Simulation summary

Crystal & Symmetry & System & Functional & Result \\
\hline
trigonal MoRuIrO$_6$ & P3m1, no. 156 & +1% biaxial strain in the (0001) plane, other dimensions held & mBEEF & density of states within about 0.2 eV of the Fermi level 0.244 states/eV per atom; spin polarisation near the Fermi level 8.14 %; largest spin moment on one atom 1.799 μB; energy relative to the unstrained cell 3.542 meV/atom; mean in-plane stress, positive in tension 6.540 GPa \\
tetragonal PdCuSbO & P4/nmm, no. 129 & - & MS-PBEl & density of states within about 0.2 eV of the Fermi level 0.548 states/eV per atom \\